Calculated properties

* In-Zn-O in the amorphous phase (In:Zn at. ratio 2:1), Zn atom (bonded to 4 O; 3.49 Å from the defect) at interstitial H (charge -1; as a hydroxyl; nearest metals In at 2.6 Å, In at 2.8 Å, In at 2.8 Å, In at 2.8 Å and In at 3.2 Å): LAK on r2SCAN geometries (remark: such values missed their lab check; a learned potential made the glass; it may ionize in a larger cell; metals trap two of the electrons, and in HSE06 such forms are almost never as stable as charge +1; includes a lasting rearrangement of the glass) C_Q(⁶⁷Zn) 27.6 MHz
* aqueous-phase Si–O bond breaking by HF in the Si(OH)₃-OC₂H₅ cluster modelling deposited SiO₂, explicit solvation by 3 further H2O, 1 mol dm⁻³ etchant, by an associative mechanism: ωB97M-V/SMD//B3LYP-D4 (remark: this method missed its lab check; the change with temperature is unreliable) activation free energy at 80 °C (largest rise from the reactants or any earlier minimum) 76.7 kJ/mol, log10 of the per-bond transition state theory rate in s⁻¹ at 80 °C in 1 M etchant 1.5
* Cu (#225), cleavage along a (111) plane doped with Al at Cu sites, aluminum sheet concentration 18.09/nm², equivalent to 1 in each primitive planar cell, neutral supercell, split at an interlayer distance of 2.06 Å: r2SCAN+rVV10 on r2SCAN geometries (remark: not checked against measurements) change in rigid work of separation per Al atom relative to the pure crystal -0.25 eV, σ_max of the rigid traction–separation curve (estimated at the r²SCAN peak position) 22.0 GPa, relative change in cohesive strength vs. the pure crystal (estimated at the r2SCAN peak-stress separation) -8.5 %
* Si0.5Ge0.5(100)-(2×1), with one Cl on each dimer atom, one impact of a neutral 25 eV Ne atom, incident along the normal, aimed at a point 0.1 Å from the highest Si atom, on a line that passes 0.64 Å from Cl 1.9 Å above the top and 0.10 Å from Si at the top, slab at 0 K, at the moment of the greatest force on the projectile: PBEsol on r2SCAN geometries (remark: not checked against measurements; one trajectory, not a mean) P.E. w.r.t. the resting slab and a non-interacting projectile 12.70 eV
* gaseous Mo(SiH3)F5, name: pentafluoro(silyl)molybdenum: G0W0@ωB97X-D3(BJ)//ωB97X-D3(BJ) (remark: not checked against measurements) EB of occupied level 13 (numbered from the HOMO, degenerate levels grouped) 37.0 eV
* SiO₂(101) (α-cristobalite, 4.9 single silanols/nm²), band of the bend of OH bonded to Si (mixed with the Si-O stretch of OH bonded to Si; motion of the slab's own bonds; the lower in wavenumber of 2 such; 2 modes per cell) at the reacting site before the step O-HfCl3* + glycol → O-HfCl2(OCH2CH2OH)* + HCl (earlier: HfCl4 binds at O-H and loses Cl as HCl), 1.6 nm² surface cell: r2SCAN+rVV10 (remark: less sure, as it couples to atoms that were held) assigned motion's contribution to the vibrational band 63 %
* transition state of the gas-phase ligand exchange Rh(MeCp)(chd) + Al(CH3)3 → Rh(CH3)(chd) + Al(MeCp)(CH3)2, singlet path, step 1 of 2; chd: 1,3-cyclohexadiene: ωB97X-D3(BJ) Al-C internuclear distance for the bond formed in going from reactants to products 2.32 angstrom, Al–C Mayer BO (bond made in the reaction) 0.44
* wurtzite GaN (#186), Zn–Li complex (Zn_Ga–Li_Ga), charge -1, spin 1, about Cs symmetry, nucleus: Li with 4 N at 1.94 to 2.28 Å, part of the defect, 2.28 Å from the atom with the most spin: PBEsol on HSE06 geometries ⁷Li isotropic hyperfine coupling constant -4.87 MHz, dipolar HFCC A_dip of ⁷Li (A∥ = A_iso + 2A_dip) -1.02 MHz, ⁷Li quadrupolar coupling constant CQ 0.25 MHz, integrated spin magnetization in the atom's Voronoi volume 0.044 electrons
* I-covered Al(100) at a coverage of 0.8 I atoms/nm², starting from the clean surface, reaction I(g) → I(surface), 1.27 nm² supercell: rev-vdW-DF2//r2SCAN+rVV10 (remark: r2SCAN+rVV10 missed its lab check) average ΔE of reaction over the coverage range from zero to the present coverage -2.46 eV
* the gas-phase abstraction Rh(Me-amd)(CO)2 + Br → Rh(CH3NC(CH2)NCH3)(CO)2 + HBr, Me-amd: N,N'-dimethylacetamidinate: ωB97X-D3(BJ) activation entropy ΔS‡ at 298 K and 1 bar for the doublet pathway from isolated reactants -126.3 J/(mol K), zero-point energy correction to the activation enthalpy from separated reactants (doublet pathway) -19.3 kJ/mol
* fluorinated MgO(111), with 13.1 F per nm², reaction Mg* + 2 F* + 2 CH4(g) → Mg vacancy + Mg(CH3)2(g) + 2 HF(g) at a top Mg atom (originally bonded to 3 O and 3 F), 1.22 nm² supercell: ωB97M-V//r2SCAN+rVV10 (remark: r2SCAN+rVV10 missed its lab check on which materials etch) overall energy of reaction per atom etched 11.08 eV
* the aqueous cleavage of the Hf-O bond of Hf(OSiH3)2(OH)-OSiH3 (a cluster model of a silicate of Hf) by H2O2 (keeping its O-O bond), 3 further explicit waters, etchant at 1 mol/L, a path on which the metal first binds the new group: ωB97M-V/SMD//B3LYP-D4 (remark: this method missed its lab check; includes the metal's uptake of water; the metal may hold too few waters; forms with a further bridge, which can be much lower, were left out) E_elec(RC) rel. to isolated reactants -114.2 kJ/mol, electronic energy of the first saddle point (Hf–O bond making with H transfer) relative to the separated-reactant asymptote -69.7 kJ/mol, electronic energy ΔE of intermediate 1 (bond unbroken, new ligand other than H₂O on the metal centre) with respect to the free reactants -130.6 kJ/mol, ΔE(TS2, 2 H transfers) relative to separated reactants -87.3 kJ/mol, ΔE_elec (separated reactants → Int2, bond intact, new metal-bound group other than H2O) -100.9 kJ/mol, electronic energy change from the separated reactants to transition state 3 (Hf-O bond dissociation) -65.9 kJ/mol
* reaction Ru(cymene)(tmm)* → Ru(cyclo[C(CH(CH3)2)CHCHC(CH2)CHCH])(tmm)* + H* on Ru(0001) precovered with 5.0 O per nm², 1.59 nm² cell, cymene: p-cymene, tmm: trimethylenemethane: rev-vdW-DF2 (remark: this method missed its lab check on clean surfaces' barriers; any barrier to entering the layer is left out) ETS relative to the gas-phase reactant -1.02 eV
* clean Si(001)-(2×1) under −1.5% biaxial strain, neutral Al atom on Si's site, 2.29 nm² supercell: HSE06-D3(BJ)//r2SCAN+rVV10 (remark: r2SCAN+rVV10 missed its lab check; includes a rearrangement of the surface; its electronic state is in doubt; may include the trapping of the dopant's carrier) ΔE(9→2), negative when favorable -0.86 eV, ΔE_seg (L9 → L3, sub-dimer-row site), <0 favourable -0.91 eV, segregation energy from the ninth to the fourth atomic layer (under a dimer row), negative if favourable -0.35 eV
* (NH₃)_S in free-standing monolayer 2H-WS₂: r2SCAN+rVV10 (remark: the same atoms are lower as another defect; a lower bound, as the guest's own compounds aren't counted; not checked against measurements) formation energy of the neutral defect under W-rich conditions, with N from N₂ gas and H from H₂ gas 0.77 eV, formation energy of the neutral defect under S-rich conditions, with N from N₂ gas and H from H₂ gas 2.05 eV
* elementary step SiHCl₃* → SiHCl₂* + Cl* on NbSi₂(101̄2) (Si termination) with N(CH₃)₂ pre-adsorbed at 3.9 per nm², supercell area of 1.53 nm²: rev-vdW-DF2 (remark: this method missed its lab check on clean surfaces' barriers; the barrier may be too low, as DFT didn't follow the whole path) intrinsic activation energy of the surface step, from the adsorbed reactant 1.29 eV, ETS relative to the gas-phase reactant 0.89 eV
* cubic BAs (#216), Ge at the B position, total magnetization (μB): 0 for q = +1, 1 for q = 0: DFT-HSE06 (remark: such values missed their lab check) emission FWHM at 0 K for hole capture in charge state 0 0.07 eV
* hexagonal wurtzite CdSe (P6₃mc) containing 4.9×10²⁰ Cl per cm³ on Se sites, 2.78% of them, without spin-orbit coupling, r2SCAN+rVV10 cell size and shape kept as before doping, periodically spaced neutral dopants: TASK on r2SCAN geometries (remark: the same calculation in HSE06 missed its lab check) theoretical doping-induced change in the separation of the host-like conduction and valence band edges -0.048 eV
* beta-Si₃N₄ (#176), Ge–C complex (Ge_Si–C_Si), spin state with total moment 0 μB for defect charge -2 and 1 μB for defect charge -3, metastable form of the defect at charge -2: DFT-r2SCAN (remark: one charge is never the lowest (negative U); one vibration describes it poorly; such values missed their lab check) Huang–Rhys S of the final charge state -2 after a vertical transition at the geometry of charge state -3 23, effective phonon energy at charge -2, -2/-3 configuration coordinate 56 meV, effective phonon energy at charge -3, -2/-3 configuration coordinate 51 meV, emission FWHM at 0 K for hole capture in charge state -3 0.41 eV
* rutile SnO2 (P42/mnm), Sb on Sn's site next to a vacancy of Sn, in its lowest form at each charge: DFT-r2SCAN (remark: not checked against measurements) (-3/-2) level relative to the valence band maximum 1.25 eV, pressure coefficient of ε(-2/-3) − EV 11 meV/GPa, rate of change with pressure of EC − ET for the (-2/-3) level 43 meV/GPa
* Ti(CH₃CH(CH₂)O)* → Ti* + CH₃CH(CH₂)O* on Ti₅Si₃(0001) (mixed Si/Ti termination): rev-vdW-DF2 (remark: this method missed its lab check; the barrier may be too low, as DFT didn't follow the whole path) intrinsic activation energy of the surface step, from the adsorbed reactant 1.36 eV
* amorphous InGaZnO4 of low density (5.53 g/cm³), O atom (bonded to 3 Ga; 2.68 Å from the defect) at two interstitial H from a split H2 (charge 0; as one H on metal and a hydroxyl; the metals nearest to either H are Zn at 1.7 Å, Zn at 1.7 Å, Zn at 2.3 Å, Ga at 2.4 Å and Ga at 2.6 Å): DFT-r2SCAN (remark: such values missed their lab check; a learned potential made the glass) ¹⁷O quadrupole coupling constant (C_Q) 4.33 MHz, EFG tensor asymmetry 0.63
* Al₂S₂Se quintuple layer of α-In₂Se₃ type (Se-Al-S-Al-S from the top), polar initial geometry, 4-coordinated metal lower and 6-coordinated metal upper, then relaxed: r2SCAN+rVV10 lattice constant 3.628 angstrom
* the aqueous cleavage of the Ti-O bond of Ti(OH)3-OTi(OH)3 (a cluster model of TiO2) by HF2⁻, 3 further explicit waters, etchant at 1 mol/L, a path on which the metal first binds the new group: LC-ωPBE-D3(BJ)/SMD//B3LYP-D4 (remark: this method missed its lab check; includes the metal's uptake of water; the metal may hold too few waters; forms with a further bridge, which can be much lower, were left out) relative Gibbs energy of TS1 (Ti-F formation, 25 °C, separated reactants taken as zero) 17.1 kJ/mol, G_rel(TS2) at 25 °C (Ti–F bond making, isolated reactants = 0) -11.3 kJ/mol, ΔG(TS3, Ti–O cleavage) vs. separated reactants at 25 °C -15.3 kJ/mol